{"compound": "C6HfNb2Ta6", "space_group": "Immm, No. 71", "method": "AM05", "near-Fermi-level density of states (DOS, window half-width ≈ 0.4 eV) [states/eV per atom]": 0.427}